Task: estimate the HSE06 on r2SCAN geometries result for an O atom (bonded to 1 In, 1 Ga and 1 Zn; 3.60 Å from the defect) at an O vacancy holding two H (charge 0; as two H on metals; the missing O was bonded to 1 In, 2 Ga and 1 Zn; nearest metals Zn at 1.9 Å, Ga at 2.0 Å, In at 2.2 Å, Ga at 3.0 Å and Ga at 3.2 Å) in amorphous indium gallium zinc oxide with an atomic ratio of In:Ga:Zn = 1:2:1 (remark: such values missed their lab check; a learned potential made the glass; includes a lasting rearrangement of the glass).
Answer: quadrupole coupling C_Q of ¹⁷O 5.96 MHz